Calculated properties

| crystal | symmetry | case | functional | remark | result |
|---|---|---|---|---|---|
| gaseous GaClI2⁺ | - | doublet, cation of: chlorodiiodogallium | ωB97X-D3(BJ) | - | Hirshfeld charge on the Ga atom 0.53 e; Hirshfeld charge on the Cl atom -0.04 e; Hirshfeld charge on each I atom 0.26 e; Hirshfeld spin population on the Ga atom 0.01; Hirshfeld spin population on the Cl atom 0.00; Hirshfeld spin population on each I atom 0.50 |
| B2H6 on clean Pt(111) | - | coverage 0.94 per nm², reacted: split into B2H3 (on Pt) and 3 × H (on Pt), 4 B-H bonds opened | vdW-DF2 | the same calculation in r2SCAN+rVV10 missed its lab check | reactive adsorption energy from the gas (negative if exothermic) -0.95 eV |
| non-crystalline InGaZnO4 | - | Zn atom (bonded to 4 O at 1.92 to 2.13 Å), non-defective cell, melt-quench realization 8 | HSE06 on r²SCAN geometries | such values missed their lab check; a learned potential made the glass | quadrupole coupling C_Q of ⁶⁷Zn 30.6 MHz |
| (0001) surface of β-Si3N4 with 6.0 NH2 nm⁻² and 6.0 NH nm⁻² | - | etch step (*N)2(*NH)SiF + SF4(g) → (*N)2SiF2 + *NH(SF3) (SF4 breaking the Si-N back bond (to *NH)), cell area 1.50 nm² | ωB97M-V//r²SCAN+rVV10 | not checked against measurements | reaction energy (from the separated reactants to the product) 3.24 eV |
| Al–Cl scission in adsorbed Al(N(CH3)2)2Cl yielding surface-bound Al(N(CH3)2)2 and Cl fragments on Al/Ni-terminated NiAl(110) | - | - | harmonic transition-state theory on r²SCAN+rVV10//rev-vdW-DF2 | the same calculation in rev-vdW-DF2 missed its lab check on barriers; the saddle has no imaginary mode on a rigid slab | log10 of the forward rate constant in s⁻¹ (200 °C) 5.4; log10 of the forward rate constant in s⁻¹ (300 °C) 7.0; log10 of the forward rate constant in s⁻¹ (400 °C) 8.1; log10 of the backward rate constant in s⁻¹ (300 °C, per site at unit coverages) 11.6; log10 of the reaction probability per collision from the gas (300 °C) 0.0 |
| wurtzite ZnO | P63mc | Sc on Zn's site, charge +1, no free-carrier scattering, 1e20 defects/cm³ | PBEsol (partly with r²SCAN force constants) + T-matrix and Boltzmann transport | the same calculation in r2SCAN missed its lab check on dopants that give free carriers; the defect's scattering is probably a little low; the longest shear waves are probably too slow | mean phonon-defect scattering rate (0.5 THz) 0.036 ns⁻¹; mean phonon-defect scattering rate (1 THz) 0.36 ns⁻¹ |
| amorphous In-Ga-Zn oxide (In:Ga:Zn = 2:2:1) | - | Zn atom (bonded to 4 O at 1.92 to 1.99 Å), defect-free, quenched sample 4 | LAK on r²SCAN geometries | such values missed their lab check; a learned potential made the glass | quadrupole coupling C_Q of ⁶⁷Zn 18.7 MHz |
| the aqueous cleavage of the Si-F bond of Si(SiH3)3-F (a cluster model of silicon after a halogen's etch) by OH⁻ | - | 1 further explicit water, etchant at 1 mol/L, associative path | ωB97M-V/C-PCM//B3LYP-D4 | this method missed its lab check; no saddle was found, so a constrained structure stands in for it; with so few waters the separated reactants lie too high, so the etchant seems too reactive | Gibbs energy of the first transition state relative to the separated reactants (Si-O forms and H transfer, 25 °C) 29.2 kJ/mol |
| the Pd adatom on Pd/Si-terminated Fe2P-type Pd2Si(10-10) | - | ideal cut, lowest-energy termination | DFT (r2SCAN) | not checked against measurements; the crystal distorts easily, so it may depend on the cell | magnitude of the saddle's imaginary frequency (along [001]) 0.8 THz |
| hydroxylated α-Al2O3(1-102), with 4.1 terminal OH and 4.1 bridging OH per nm² | - | reaction O-H* + HfCl4 → O-HfCl3* + HCl (first ligand exchange), surface supercell of 1.22 nm² | transition-state theory on RPBE//r²SCAN+rVV10 | r2SCAN+rVV10 missed its lab check on barriers; the products lie above the transition state | log10 of the rate constant of crossing the barrier in s⁻¹ (from an intermediate, 100 °C) -1.6; log10 of the rate constant of crossing the barrier in s⁻¹ (from an intermediate, 200 °C) 1.7; log10 of the rate constant of crossing the barrier in s⁻¹ (from an intermediate, 300 °C) 3.9; log10 of the rate constant of crossing the barrier in s⁻¹ (from an intermediate, 400 °C) 5.4 |
| Mo (110), bare | - | H2O adsorbed on a full inhibitor layer of ethanol (bound by EtOH → C2H5O* + ½ H2; 5.9 per nm²), supercell area of 1.54 nm² | rev-vdW-DF2//r²SCAN+rVV10 | r2SCAN+rVV10 missed its lab check on layers' densities and losses; includes a rearrangement of the surface; the reference surface relaxed to a lower form | molecular adsorption energy (negative if bound) -0.47 eV |
| dehydrated amorphous SiO2 with 1.4 free OH groups per nm² and strained, exposed Si atoms | - | reaction SiH4 → SiH3* + H*, supercell area of 1.45 nm² | ωB97M-V//r²SCAN+rVV10 with a CCSD(T) cluster correction | r2SCAN+rVV10 missed its lab check on barriers; one patch of a glass that a learned potential made; the slab has a lower form | transition-state energy (relative to the separated reactants) 0.16 eV |
| S substituting for Al at the Σ11 (113)[1-10] symmetric tilt grain boundary in L12 Al3Sc | - | with 0.9 solute atoms per square nanometre | DFT (PBEsol) | not checked against measurements | segregation energy from the same sort of site in bulk Al3Sc (negative if bound) (most stable site) -0.85 eV |
| an isolated pair of neutral Cu and Tc atoms | - | lowest electronic state found, relative to the separate atoms | scalar-relativistic ωB97M-V | not checked against measurements | interaction energy (2.2 Å apart) -1.263 eV |
| MoSi2 | I4/mmm, no. 139 | C11b crystal, stretched equibiaxially in the (100) plane, thickness unconstrained | DFT (r2SCAN) | past the first instability in r2SCAN | lowest phonon frequency (over a small supercell's wavevectors without the translations, negative if imaginary, at 10% biaxial strain) -1.97 THz |
| rearranged form of bare monoclinic HfO2(001) | - | recoil ejection of Hf from the surface, Hf sitting 0.92 Å below the top atom, 5-fold coordinated to substrate O, kicked straight out along the normal, lateral cell area 1.06 nm², 0 K | DFT (r2SCAN) | not checked against measurements | frozen-atom removal energy (to take neutral Hf far away with every atom frozen) 23.26 eV |
| a free-standing (0001) film of 6 cation layers cut from wurtzite (P63mc) GaN | - | 2×2 cell, with 3 × (F⁻ added on the positive face and H⁺ added on the negative face) per 35 Å² cell | r²SCAN on r²SCAN+rVV10 geometries | not checked against measurements | surface energy (mean of both faces, relative to the crystal and free HF at 0 K) 0.10 J/m2; energy relative to the bulk wurtzite (P63mc) phase and free HF at 0 K 19.1 meV per cation; energy change from the bare film (per pair of charges put on the faces, taking up HF, negative if favorable) -4.666 eV |
| surface-bound CH3O on the mixed Al/Ir-terminated (110) plane of IrAl | - | A = 1.02 nm² | rev-vdW-DF2 | not checked against measurements; the surface itself rearranges; at best metastable in rev-vdW-DF2; may be far too high, as forms that rebuild the surface were set aside | mean formation energy per adsorbate (12.7 per nm², against CH4(g), H2O(g) and H2(g)) 1.01 eV |
| amorphous In-Ga-Zn-O (In:Ga:Zn = 4:1:1) | - | O atom (bonded to 4 In; 3.90 Å from the defect) at interstitial H (charge -1; as a hydroxyl; nearest metals In at 2.5 Å, Zn at 2.6 Å, In at 2.7 Å, In at 2.7 Å and In at 3.0 Å) | DFT (r2SCAN) | such values missed their lab check; a learned potential made the glass; it may ionize in a larger cell; metals trap two of the electrons, and in HSE06 such forms are almost never as stable as charge +1 | quadrupole coupling C_Q of ¹⁷O -1.92 MHz; field-gradient asymmetry η 0.30 |
| reaction Ir(EtCp)(cod)* → Ir(cyclo[C(CHCH3)CHCHCHCH])(cod)* + H* on Ir(111) precovered with 5.6 NH per nm² | - | 1.61 nm² cell, cod: 1,5-cyclooctadiene | RPBE//rev-vdW-DF2 | the layer has a lower arrangement that the search missed; the layer rearranges into a lower form than its reference; the search may have missed a lower arrangement of the layer; it binds differently on the clean surface | energy of the transition state less that on the clean surface, both relative to the gas 0.67 eV |
| isolated system of one neutral aluminum atom and one neutral hafnium atom | - | lowest electronic state found, relative to the separated-atom limit | scalar-relativistic LDA | not checked against measurements | interaction energy (0.6 Å apart) 727.9 eV; interaction energy (0.7 Å apart) 423.1 eV; interaction energy (0.8 Å apart) 263.2 eV |
| gas-phase negative ion formation via e⁻ + In(O)H → InH⁻ + O | - | - | PBE0-D3(BJ)//ωB97X-D3(BJ) | not checked against measurements | thermochemical threshold energy at 0 K 2.87 eV |
| Ni6 cluster on freestanding monolayer MoS2 with one in 16 top S atoms missing | - | unreacted adsorbed state | DFT (PBEsol) | the same calculation in r2SCAN+rVV10 missed its lab check; the program warned about an electronic state; the flat form isn't level | energy of the heaped or upright form less the flat-lying form 0.47 eV |
| w-BN with a 180° domain wall on (10-10) | - | zigzag 180° wall with IDB* atomic structure, -2% biaxial strain ⊥ P_s | LDA on r²SCAN+rVV10 geometries | not checked against measurements; the path didn't fully converge | barrier for the whole wall to move one step 1748.5 mJ/m² |
| Si vacancy near the interface of SiO2 on the polar faces of 4H-SiC (model 4) | - | 4H-SiC(000-1)/SiO2, C face, interface 2, 3.8 Å inside the SiC, site coordination 4 C | DFT (r2SCAN) | one site in one model; the same calculation in HSE06 missed its lab check | transition level above valence band of 4H-SiC (-1/-2) 1.95 eV; transition level above valence band of 4H-SiC (-2/-3) 2.42 eV |
| pseudomorphic Nb film on Al(110) | - | - | RPBE | the same calculation in r2SCAN+rVV10 missed its lab check on wetting | energy per atom to add monolayer 1 from the unstrained bulk metal (negative if it wets) 0.74 eV; energy per atom to add monolayer 2 from the unstrained bulk metal 0.09 eV; energy per atom to add monolayer 3 from the unstrained bulk metal 0.19 eV; change in surface energy from the first monolayer, against the bulk metal 1.02 J/m²; binding energy per atom of the first monolayer against free atoms (positive if bound) 5.64 eV; energy per atom to bury the first monolayer under the substrate's top layer -1.27 eV |
| the Σ9 (111)/(-1-15)[1-10] asymmetric tilt grain boundary in bcc W | - | - | DFT (PBEsol) | the same calculation in r2SCAN missed its lab check | grain boundary energy 2.806 J/m² |
| AlRu | Pm-3m, no. 221 | suspended (110)-oriented film, 1.05 nm in thickness,, 5 ML thick | PBEsol on rescaled r²SCAN geometries | functionals differ widely on its moments | largest atomic magnetic moment 0.00 μB |
| gas-phase reaction SiEtF3 → SiHF3 + C2H4 | - | - | ωB97M-V//PBE0-D3(BJ) | not checked against measurements | reaction enthalpy at 298 K 145.6 kJ/mol; Gibbs energy of reaction at 298 K and 1 bar 103 kJ/mol; Gibbs energy of reaction at 500 K and 1 bar 73 kJ/mol; Gibbs energy of reaction at 700 K and 1 bar 43 kJ/mol |
| InH2⁻ + PH3 channel of dissociative attachment to InH2(PH3) in the gas phase | - | - | CCSD(T)//ωB97X-D3(BJ) | not checked against measurements | thermochemical threshold energy at 0 K -1.09 eV |
| Sr-doped polar orthorhombic HfO2 (Pca2₁) with Sr on 3.12% of cation sites and charge-compensating vacancies on 1.56% of O sites | - | (001) film, -3% biaxial strain, Hf31SrO63 SQS cell, homogeneous polarization switching with polar and spacer layers interchanged | DFT (LDA) | not checked against measurements | switching barrier 80.9 meV per formula unit; energy of the reversed state relative to the start, with the dopants left in place 32.0 meV per formula unit; spontaneous polarization (half the charge switched along c) 60.1 μC/cm² |
| dissociative attachment process e + GeO(OH)2 → O⁻ + Ge(OH)2 in the gas phase | - | - | CCSD(T)//ωB97X-D3(BJ) | not checked against measurements | thermochemical threshold energy at 0 K 2.19 eV |